fully strained (unrelaxed in-plane) epitaxial Au layer on Ag(110); r2SCAN+rVV10 (remark: this method missed its lab check on wetting); differential formation energy per atom of monolayer 1, unstrained bulk metal reference (wetting if negative) -0.12 eV; incremental formation energy per atom of layer 2 vs. unstrained bulk metal 0.02 eV; incremental formation energy per atom of layer 3 vs. unstrained bulk metal 0.03 eV; excess surface energy of the monolayer-covered substrate over the bare substrate, bulk-metal reference -0.16 J/m²; adsorption energy per atom of the first monolayer, free-atom reference (positive = exothermic) 3.94 eV; subsurface burial energy of the first monolayer, per atom (negative if burial is favored) -0.08 eV
pseudomorphic Ru on Ni(100); rev-vdW-DF2 (remark: the same calculation in r2SCAN+rVV10 missed its lab check on wetting); differential formation energy per atom of monolayer 1, unstrained bulk metal reference (wetting if negative) 0.58 eV; incremental formation energy per atom of layer 2 vs. unstrained bulk metal 0.64 eV; incremental formation energy per atom of layer 3 vs. unstrained bulk metal 0.45 eV; excess surface energy of the monolayer-covered substrate over the bare substrate, bulk-metal reference 1.52 J/m²; adsorption energy per atom of the first monolayer, free-atom reference (positive = exothermic) 6.58 eV; subsurface burial energy of the first monolayer, per atom (negative if burial is favored) -0.09 eV
pseudomorphic Ni on Co(0001); RPBE (remark: the same calculation in r2SCAN+rVV10 missed its lab check on wetting); differential formation energy per atom of monolayer 1, unstrained bulk metal reference (wetting if negative) -0.11 eV; incremental formation energy per atom of layer 2 vs. unstrained bulk metal 0.02 eV; incremental formation energy per atom of layer 3 vs. unstrained bulk metal 0.01 eV; excess surface energy of the monolayer-covered substrate over the bare substrate, bulk-metal reference -0.33 J/m²; adsorption energy per atom of the first monolayer, free-atom reference (positive = exothermic) 4.24 eV; subsurface burial energy of the first monolayer, per atom (negative if burial is favored) 0.16 eV
pseudomorphic Ir on Ti(0001); RPBE (remark: the same calculation in r2SCAN+rVV10 missed its lab check on wetting; the slab's magnetism may be an artefact); differential formation energy per atom of monolayer 1, unstrained bulk metal reference (wetting if negative) -0.92 eV; incremental formation energy per atom of layer 2 vs. unstrained bulk metal 1.01 eV; incremental formation energy per atom of layer 3 vs. unstrained bulk metal 0.31 eV; excess surface energy of the monolayer-covered substrate over the bare substrate, bulk-metal reference -1.93 J/m²; adsorption energy per atom of the first monolayer, free-atom reference (positive = exothermic) 7.45 eV; subsurface burial energy of the first monolayer, per atom (negative if burial is favored) 0.06 eV
fully strained (unrelaxed in-plane) epitaxial Cu layer on Rh(110); RPBE (remark: the same calculation in r2SCAN+rVV10 missed its lab check on wetting); differential formation energy per atom of monolayer 1, unstrained bulk metal reference (wetting if negative) -0.35 eV; incremental formation energy per atom of layer 2 vs. unstrained bulk metal -0.05 eV; incremental formation energy per atom of layer 3 vs. unstrained bulk metal 0.04 eV; excess surface energy of the monolayer-covered substrate over the bare substrate, bulk-metal reference -0.53 J/m²; adsorption energy per atom of the first monolayer, free-atom reference (positive = exothermic) 3.39 eV; subsurface burial energy of the first monolayer, per atom (negative if burial is favored) 0.53 eV
pseudomorphic Pd on clean Ta-terminated θ-TaN(0001); r2SCAN+rVV10 (remark: this method missed its lab check on wetting; the slab's magnetism may be an artefact; this method wrongly makes the bulk metal magnetic); differential formation energy per atom of monolayer 1, unstrained bulk metal reference (wetting if negative) -1.24 eV; incremental formation energy per atom of layer 2 vs. unstrained bulk metal 0.12 eV; incremental formation energy per atom of layer 3 vs. unstrained bulk metal 0.22 eV; excess surface energy of the monolayer-covered substrate over the bare substrate, bulk-metal reference -2.68 J/m²
pseudomorphic Re on Rh(111); DFT (PBEsol) (remark: the same calculation in r2SCAN+rVV10 missed its lab check on wetting); differential formation energy per atom of monolayer 1, unstrained bulk metal reference (wetting if negative) 0.20 eV; incremental formation energy per atom of layer 2 vs. unstrained bulk metal -0.06 eV; incremental formation energy per atom of layer 3 vs. unstrained bulk metal -0.01 eV; excess surface energy of the monolayer-covered substrate over the bare substrate, bulk-metal reference 0.53 J/m²; adsorption energy per atom of the first monolayer, free-atom reference (positive = exothermic) 8.58 eV; subsurface burial energy of the first monolayer, per atom (negative if burial is favored) -0.70 eV
pseudomorphic Ni on Cu(110); rev-vdW-DF2 (remark: the same calculation in r2SCAN+rVV10 missed its lab check on wetting); differential formation energy per atom of monolayer 1, unstrained bulk metal reference (wetting if negative) 0.49 eV; incremental formation energy per atom of layer 2 vs. unstrained bulk metal -0.01 eV; incremental formation energy per atom of layer 3 vs. unstrained bulk metal 0.05 eV; excess surface energy of the monolayer-covered substrate over the bare substrate, bulk-metal reference 0.86 J/m²; subsurface burial energy of the first monolayer, per atom (negative if burial is favored) -0.35 eV
pseudomorphic Cu on V(110); r2SCAN+rVV10 (remark: this method missed its lab check on wetting; the program warned about an electronic state; the slab's magnetism may be an artefact); differential formation energy per atom of monolayer 1, unstrained bulk metal reference (wetting if negative) -0.24 eV; excess surface energy of the monolayer-covered substrate over the bare substrate, bulk-metal reference -0.62 J/m²; adsorption energy per atom of the first monolayer, free-atom reference (positive = exothermic) 4.38 eV
fully strained (unrelaxed in-plane) epitaxial Co layer on Ir(100); r2SCAN+rVV10 (remark: this method missed its lab check on wetting; the reference is hcp Co, though this method puts fcc lower); differential formation energy per atom of monolayer 1, unstrained bulk metal reference (wetting if negative) -0.29 eV; incremental formation energy per atom of layer 2 vs. unstrained bulk metal 0.09 eV; incremental formation energy per atom of layer 3 vs. unstrained bulk metal -0.05 eV; excess surface energy of the monolayer-covered substrate over the bare substrate, bulk-metal reference -0.64 J/m²
fully strained (unrelaxed in-plane) epitaxial Ta layer on Os(0001); DFT (PBEsol) (remark: the same calculation in r2SCAN+rVV10 missed its lab check on wetting); differential formation energy per atom of monolayer 1, unstrained bulk metal reference (wetting if negative) -0.02 eV; incremental formation energy per atom of layer 2 vs. unstrained bulk metal 0.22 eV; incremental formation energy per atom of layer 3 vs. unstrained bulk metal 0.36 eV; excess surface energy of the monolayer-covered substrate over the bare substrate, bulk-metal reference -0.04 J/m²; adsorption energy per atom of the first monolayer, free-atom reference (positive = exothermic) 8.95 eV; subsurface burial energy of the first monolayer, per atom (negative if burial is favored) 0.09 eV
fully strained (unrelaxed in-plane) epitaxial Ni layer on V(110); rev-vdW-DF2 (remark: the same calculation in r2SCAN+rVV10 missed its lab check on wetting); differential formation energy per atom of monolayer 1, unstrained bulk metal reference (wetting if negative) -0.47 eV; incremental formation energy per atom of layer 2 vs. unstrained bulk metal 0.32 eV; incremental formation energy per atom of layer 3 vs. unstrained bulk metal 0.16 eV; excess surface energy of the monolayer-covered substrate over the bare substrate, bulk-metal reference -1.21 J/m²; subsurface burial energy of the first monolayer, per atom (negative if burial is favored) 0.45 eV
pseudomorphic iridium on a bare MgO (100) surface; rev-vdW-DF2 (remark: the same calculation in r2SCAN+rVV10 missed its lab check on wetting); differential formation energy per atom of monolayer 1, unstrained bulk metal reference (wetting if negative) 3.35 eV; incremental formation energy per atom of layer 2 vs. unstrained bulk metal -0.28 eV; incremental formation energy per atom of layer 3 vs. unstrained bulk metal 0.23 eV; excess surface energy of the monolayer-covered substrate over the bare substrate, bulk-metal reference 6.09 J/m²; adsorption energy per atom of the first monolayer, free-atom reference (positive = exothermic) 4.36 eV
fully strained (unrelaxed in-plane) epitaxial Co layer on Pd(100); DFT (PBEsol) (remark: the same calculation in r2SCAN+rVV10 missed its lab check on wetting); differential formation energy per atom of monolayer 1, unstrained bulk metal reference (wetting if negative) 0.58 eV; incremental formation energy per atom of layer 2 vs. unstrained bulk metal -0.04 eV; incremental formation energy per atom of layer 3 vs. unstrained bulk metal 0.20 eV; excess surface energy of the monolayer-covered substrate over the bare substrate, bulk-metal reference 1.23 J/m²; adsorption energy per atom of the first monolayer, free-atom reference (positive = exothermic) 5.24 eV; subsurface burial energy of the first monolayer, per atom (negative if burial is favored) -0.63 eV
fully strained (unrelaxed in-plane) epitaxial Pd layer on Pt(100); RPBE (remark: the same calculation in r2SCAN+rVV10 missed its lab check on wetting; this method wrongly makes the bulk metal magnetic); differential formation energy per atom of monolayer 1, unstrained bulk metal reference (wetting if negative) -0.20 eV; incremental formation energy per atom of layer 2 vs. unstrained bulk metal -0.01 eV; incremental formation energy per atom of layer 3 vs. unstrained bulk metal 0.02 eV; excess surface energy of the monolayer-covered substrate over the bare substrate, bulk-metal reference -0.40 J/m²
pseudomorphic Al on bare TiN(111), ending in Ti; DFT (PBEsol) (remark: the same calculation in r2SCAN+rVV10 missed its lab check on wetting; the slab's magnetism may be an artefact); differential formation energy per atom of monolayer 1, unstrained bulk metal reference (wetting if negative) -0.90 eV; incremental formation energy per atom of layer 2 vs. unstrained bulk metal -0.06 eV; incremental formation energy per atom of layer 3 vs. unstrained bulk metal 0.02 eV; excess surface energy of the monolayer-covered substrate over the bare substrate, bulk-metal reference -1.87 J/m²; adsorption energy per atom of the first monolayer, free-atom reference (positive = exothermic) 4.71 eV
pseudomorphic copper on a bare TiN (100) surface; r2SCAN+rVV10 (remark: this method missed its lab check on wetting); differential formation energy per atom of monolayer 1, unstrained bulk metal reference (wetting if negative) 1.10 eV; incremental formation energy per atom of layer 2 vs. unstrained bulk metal -0.25 eV; incremental formation energy per atom of layer 3 vs. unstrained bulk metal 0.09 eV; excess surface energy of the monolayer-covered substrate over the bare substrate, bulk-metal reference 1.97 J/m²; adsorption energy per atom of the first monolayer, free-atom reference (positive = exothermic) 3.04 eV
pseudomorphic platinum on a bare TiN (100) surface; rev-vdW-DF2 (remark: the same calculation in r2SCAN+rVV10 missed its lab check on wetting); differential formation energy per atom of monolayer 1, unstrained bulk metal reference (wetting if negative) 0.76 eV; incremental formation energy per atom of layer 2 vs. unstrained bulk metal 0.20 eV; incremental formation energy per atom of layer 3 vs. unstrained bulk metal 0.14 eV; excess surface energy of the monolayer-covered substrate over the bare substrate, bulk-metal reference 1.36 J/m²
pseudomorphic Al on Ru(0001); rev-vdW-DF2 (remark: the same calculation in r2SCAN+rVV10 missed its lab check on wetting); differential formation energy per atom of monolayer 1, unstrained bulk metal reference (wetting if negative) -0.96 eV; incremental formation energy per atom of layer 2 vs. unstrained bulk metal -0.17 eV; incremental formation energy per atom of layer 3 vs. unstrained bulk metal 0.14 eV; excess surface energy of the monolayer-covered substrate over the bare substrate, bulk-metal reference -2.42 J/m²; adsorption energy per atom of the first monolayer, free-atom reference (positive = exothermic) 4.31 eV; subsurface burial energy of the first monolayer, per atom (negative if burial is favored) 0.19 eV
fully strained (unrelaxed in-plane) epitaxial Pd layer on Al(111); r2SCAN+rVV10 (remark: this method missed its lab check on wetting; this method wrongly makes the bulk metal magnetic); differential formation energy per atom of monolayer 1, unstrained bulk metal reference (wetting if negative) -0.71 eV; incremental formation energy per atom of layer 2 vs. unstrained bulk metal 0.11 eV; incremental formation energy per atom of layer 3 vs. unstrained bulk metal 0.10 eV; excess surface energy of the monolayer-covered substrate over the bare substrate, bulk-metal reference -1.66 J/m²
fully strained (unrelaxed in-plane) epitaxial Re layer on Nb(110); DFT (PBEsol) (remark: the same calculation in r2SCAN+rVV10 missed its lab check on wetting); differential formation energy per atom of monolayer 1, unstrained bulk metal reference (wetting if negative) 0.35 eV; incremental formation energy per atom of layer 2 vs. unstrained bulk metal 0.59 eV; incremental formation energy per atom of layer 3 vs. unstrained bulk metal 0.18 eV; excess surface energy of the monolayer-covered substrate over the bare substrate, bulk-metal reference 0.73 J/m²; adsorption energy per atom of the first monolayer, free-atom reference (positive = exothermic) 8.44 eV; subsurface burial energy of the first monolayer, per atom (negative if burial is favored) -0.51 eV
pseudomorphic copper on a bare TiC (100) surface; RPBE (remark: the same calculation in r2SCAN+rVV10 missed its lab check on wetting); differential formation energy per atom of monolayer 1, unstrained bulk metal reference (wetting if negative) 0.68 eV; incremental formation energy per atom of layer 2 vs. unstrained bulk metal -0.43 eV; incremental formation energy per atom of layer 3 vs. unstrained bulk metal 0.22 eV; excess surface energy of the monolayer-covered substrate over the bare substrate, bulk-metal reference 1.17 J/m²; adsorption energy per atom of the first monolayer, free-atom reference (positive = exothermic) 2.35 eV